## monoclinic Na8AuHg2 (space group C2/m), 197Au Mössbauer spectrum
r2SCAN results
QS(Au): 0.30 mm/s

## tetragonal Ca4AgZn (space group P4/mmm)
r2SCAN results
plasma frequency: 3.91 eV
Fermi-surface rms average of v_F: 5.74 ×10⁵ m/s
ρ_0 × λ: 20.2 ×10⁻¹⁶ Ω m²
minimum plasma frequency: 3.87 eV
maximum plasma frequency: 3.99 eV
resistivity–mean free path product along the best axis: 19.4 ×10⁻¹⁶ Ω m²

## trigonal ordered Mg0.125Cd0.875O (space group P3m1), vanadium replacing magnesium, under the most favorable growth conditions for the defect
r²SCAN with HSE06 band edges results
remark: further charges may be stable; Its formation energy is below zero at every Fermi level, so either the crystal takes up this defect in bulk, or a competing phase that would limit it isn't listed
formation energy (charge +3, Fermi level at VBM): -5.55 eV

## ScV4Mn5 (space group P4/mmm)
r²SCAN + spin-orbit coupling results
local orbital moment on Sc for spin quantisation along the c axis: 0.001 μB
orbital moment of Sc for a-axis magnetisation: 0.002 μB

## triclinic Ba3Te4O11 (space group P-1), n-type conduction
HSE06 + spin-orbit coupling results
peak thermoelectric power factor per relaxation time at 900 K: 5.4 ×10¹⁰ W/(m K² s)

## tetragonal Sc5Ga2Bi (space group I4/mcm)
r2SCAN results
magnetic ordering (Curie) temperature: 187 K
mean-field ordering temperature: 211 K
Weiss temperature θ_W: 211 K
bandwidth of the spin-wave dispersion: 67 meV

## monoclinic Tl3BS3 (space group P2_1/m), boron self-interstitial
r²SCAN with HSE06 band edges results
remark: further charges may be stable
ZPL energy for hole capture by the +2 charge state: 0.88 eV
relaxation energy for hole capture in charge state +2: 0.63 eV
avg. phonon energy (h⁺ capture at q = +2): 39 meV
classical energy barrier for hole capture by multiphonon emission at charge +2: 0.03 eV

## rhombohedral Ti2AlC (space group R-3m), neutral titanium-site vacancy, under titanium-rich conditions
r2SCAN results
unrelaxed defect formation energy: 5.34 eV

## rhombohedral CaBi(BO3)2 (space group R-3)
r2SCAN results
E_form: -2.3 eV per atom

## cubic Pb2ScTaO6, hole carriers
HSE06 + spin-orbit coupling results
maximum power factor divided by relaxation time at 600 K with a Seebeck coefficient magnitude of at least 100 μV/K: 34 ×10¹⁰ W/(m K² s)

## Cs3K2AuSb2 (space group R-3m)
r²SCAN+rVV10 results
gold electric field gradient (V_zz): -52.9 ×10²¹ V/m²
η_Q(Au): 0.00

## La6Al2C (space group Fm-3m)
r2SCAN results
net magnetic moment μ: 0.0 Bohr magnetons per atom

## As2Se3 (010)/Pb2ZrTiO6 (110) [perovskite (100)] heterointerface
r²SCAN+rVV10 with HSE06 band edges results
remark: this method missed its lab check
conduction band offset of As2Se3 with respect to Pb2ZrTiO6: -1.22 eV

## tetragonal SrZrO3 (space group I4/mcm), iron replacing zirconium, under the most favorable growth conditions for the defect
r²SCAN with HSE06 band edges results
remark: further charges may be stable; The perfect crystal gains by a distortion that a defect or a carrier set off in another calculation, so it is probably unstable at 0 K, and these numbers are for the undistorted form
formation energy for E_F in the middle of the band gap: 0.26 eV

## monoclinic La8Ru3Ir2 (space group C2/m), 193Ir Mössbauer spectrum
r2SCAN results
QS(Ir): -2.90 mm/s
iridium electric field gradient (V_zz): -18.1 ×10²¹ V/m²
η_Q(Ir): 0.48

## a-O-Hf (33.3 at.% Hf, balance O), iron interstitial, site-to-site average
HSE06 results
remark: this method failed its lab check; a learned potential made the glass
transition level ε(4+/3+) measured from the VBM: 0.59 eV

## triclinic C12H7ClFN3 (space group P-1)
r²SCAN+rVV10 shifted to the HSE06 gap results
Abbe coefficient: 9.7

## Zr2Co3Cu (space group P63/mmc)
r²SCAN + spin-orbit coupling results
local orbital moment on Zr for spin quantisation along the c axis: -0.011 μB
orbital moment of Zr for a-axis magnetisation: -0.020 μB

## monoclinic Ca2Pt2Bi (space group C2/c)
r2SCAN results
platinum electric field gradient (V_zz): 29.9 ×10²¹ V/m²
η_Q(Pt): 0.63

## rhombohedral Cs4OsO6 (space group R-3c)
r2SCAN results
osmium electric field gradient (V_zz): -2.10 ×10²¹ V/m²
η_Q(Os): 0.00
size of the Os NMR quadrupolar coupling C_Q: 43.7 MHz
highest ν_NQR(Os): 21.9 MHz

## Mn2NiPd9 (space group P4/mmm)
r2SCAN results
plasma frequency: 5.34 eV
Fermi-surface rms average of v_F: 4.45 ×10⁵ m/s
ρ_0 × λ: 10.4 ×10⁻¹⁶ Ω m²
minimum plasma frequency: 5.28 eV
maximum plasma frequency: 5.37 eV
resistivity–mean free path product along the best axis: 10.1 ×10⁻¹⁶ Ω m²

## Ni3Cu (space group P4/mmm)
r²SCAN + spin-orbit coupling results
magneto-crystalline anisotropy energy density K_MCA: -0.67 MJ/m³
magnetic anisotropy energy (MAE): -0.060 meV per magnetic atom

## Tm2Te5 (space group Cmcm)
r²SCAN+rVV10 results
visible light transmittance of a 10 nm film: 59 %

## rhombohedral BaAl2O(BO3)2 (space group R32), hole carriers
HSE06 + spin-orbit coupling results
remark: The holes are so heavy that they may hop rather than move in bands, which the calculation assumes
Seebeck coefficient (1e+18 cm⁻³ doping, 900 K): 863 uV/K
Seebeck coefficient (1e+19 cm⁻³ doping, 900 K): 664 uV/K
Seebeck coefficient (1e+20 cm⁻³ doping, 900 K): 466 uV/K
Seebeck coefficient (1e+21 cm⁻³ doping, 900 K): 267 uV/K

## tetragonal Zr3GeO8 (space group I-42m), aluminum replacing germanium, under the most favorable growth conditions for the defect
r²SCAN with HSE06 band edges results
formation energy (charge +1, Fermi level at VBM): 1.15 eV
formation energy (charge -1, Fermi level at VBM): 3.08 eV

## Ca3Al2Si3O12 garnet, aluminum antisite on the silicon site, under the most favorable growth conditions for the defect
r²SCAN with HSE06 band edges results
remark: further charges may be stable
formation energy for E_F in the middle of the band gap: -0.55 eV

## tetragonal Zr2TiInC (space group P4/mmm)
r2SCAN results
Weiss temperature θ_W: 107 K

## monoclinic YBiO4 (space group P2/c), tungsten replacing bismuth
r²SCAN with HSE06 band edges results
remark: further charges may be stable
transition level ε(1+/0) measured from the VBM: 2.15 eV
donor ionization energy (1+/0): 0.01 eV

## trigonal Sr3P6O6N8 (space group P-3), nitrogen antisite on the oxygen site, atomic chemical potentials pinned by the products of host decomposition
r²SCAN with HSE06 band edges results
formation energy for E_F in the middle of the band gap: 0.85 eV

## PtSn on Cd2SeTe(001)
r²SCAN with HSE06 band edges results
remark: this method failed its lab check
n-type Schottky barrier: 0.08 eV

## CaIn2P2 (space group P63/mmc), electrons
HSE06 + spin-orbit coupling results
Seebeck coefficient (1e+18 cm⁻³ doping, 600 K): -547 uV/K
Seebeck coefficient (1e+19 cm⁻³ doping, 600 K): -353 uV/K
Seebeck coefficient (1e+20 cm⁻³ doping, 600 K): -191 uV/K
Seebeck coefficient (1e+21 cm⁻³ doping, 600 K): -95 uV/K

## Al3AsSe3 (space group Cm)
r²SCAN+rVV10 results
root mean square displacement (RMSD) of Al along the crystallographic a axis at 298 K: 0.100 Å
Al rms displacement from equilibrium along b, ⟨u_b²⟩^(1/2), at 298 K: 0.099 Å
rms displacement of Al along c at 298 K: 0.100 Å
root mean square displacement (RMSD) of As along the crystallographic a axis at 298 K: 0.089 Å
As rms displacement from equilibrium along b, ⟨u_b²⟩^(1/2), at 298 K: 0.093 Å
rms displacement of As along c at 298 K: 0.092 Å